Computed values

r2SCAN+rVV10 gives monoclinic Cs2Li2PuS4 (space group C2/m, No. 12) a CBM effective mass of 10.00 m0.
r2SCAN+rVV10 gives tetragonal BiCa2LaN (space group P4/mmm, No. 123) a bismuth 6p occupation number per atom of 4.3, a bismuth 6p band centre (filled states only, Fermi level at zero) of -3.30 eV, a nitrogen 2p occupation number per atom of 4.5 and a nitrogen 2p band centre (filled states only, Fermi level at zero) of -3.48 eV.
r2SCAN meta-GGA predicts that tetragonal Os2Si2Tm (space group I4/mmm, No. 139) has a nearest-neighbour bond length d(Os–Si) of 2.38 Å and a nearest-neighbour bond length d(Tm–Os) of 3.15 Å.
r2SCAN shifted to the HSE06 gap gives RbTl2MgF5 (space group Immm) an optical absorption edge at 1 μm⁻¹ (direct transitions only) of 4.78 eV, a calculated absorption onset energy minus bandgap of 0.19 eV, an optical absorption edge at 10 μm⁻¹ (direct transitions only) of 4.86 eV, a direct absorption coefficient at 589 nm of 0.00 per μm and a maximum theoretical PV efficiency for a 0.5-micrometer-thick absorber (direct absorption only) of 0.0 %.